crystal & space group & case & theory & remark & result \\
\hline
ScZrGa4 & Imm2 & (010) surface, 9.8 Å film & PBEsol & - & DOS within ~0.2 eV of E_F 0.474 states/eV per atom \\
NbPtSi & Pnma & (010) slab, thickness t = 9.5 Å & HISS & - & DOS within ~0.2 eV of E_F 0.460 states/eV per atom \\
SrMgAg5 & I-4m2 & (100) slab, thickness t = 7.2 Å & r²SCAN & doubtful & DOS within ~0.2 eV of E_F 0.353 states/eV per atom \\
YScIrNi & F-43m & (110) slab, thickness t = 4.6 Å & PBEsol & - & DOS within ~0.2 eV of E_F 0.712 states/eV per atom \\
V2NiSi2 & C2/m & (001) surface, 15.2 Å film & r²SCAN & - & DOS within ~0.2 eV of E_F 0.703 states/eV per atom \\
Mg6Si2N & Fm-3m & (111) slab, thickness t = 19.5 Å & r²SCAN & - & DOS within ~0.2 eV of E_F 0.302 states/eV per atom \\
HfZr4Zn & P4/mmm & (110) surface, 6.6 Å film & HSE06 & - & DOS within ~0.2 eV of E_F 1.091 states/eV per atom \\
YNi6Ge6 & P6/mmm & (10-11) surface, 3.8 Å film & PBEsol & - & DOS within ~0.2 eV of E_F 0.666 states/eV per atom \\
ZrTiCu & I4mm & (110) slab, thickness t = 8.6 Å & PBEsol & - & DOS within ~0.2 eV of E_F 1.347 states/eV per atom \\
CsRbO2Cl & Cm & - & r²SCAN & - & DOS within ~0.2 eV of E_F 1.836 states/eV per atom \\
PdNiP & - & (100)-oriented film, ≈14-Å-thick layer, indices in the ordered crystal's lattice basis & r²SCAN & - & DOS within ~0.2 eV of E_F 0.444 states/eV per atom \\
Ti3Ta & Imm2 & (100) surface, 7.0 Å film & rev-vdW-DF2 & - & DOS within ~0.2 eV of E_F 1.537 states/eV per atom \\
ZnIn5Ga4 & C2/m & (100) slab, thickness t = 8.4 Å & HSE06 & doubtful & DOS within ~0.2 eV of E_F 0.421 states/eV per atom \\
Hf2B3 & Cmcm & (100) slab, thickness t = 3.4 Å & HSEsol & - & DOS within ~0.2 eV of E_F 0.307 states/eV per atom \\
Fe2PtNi & I4/mmm & (100) slab, thickness t = 7.3 Å & r²SCAN & - & DOS within ~0.2 eV of E_F 0.820 states/eV per atom; spin polarization ratio near the Fermi energy -71.19 %; highest spin magnetic moment among all atomic sites 3.335 μB \\
MgScZr2 & - & (110)-oriented film, approximately 9 Å thick, with Zn on the outermost Mg sites & HISS+SOC & - & DOS within ~0.2 eV of E_F 0.869 states/eV per atom \\